With r2SCAN, with a core hole, we obtain for tetragonal LiYSb<sub>2</sub> [P4/nmm, No. 129] (element: Sb) a mean Sb 3d5/2 BE (with core hole) of 527.06 eV and a maximum Sb 3d5/2 BE difference between sites of 1.04 eV.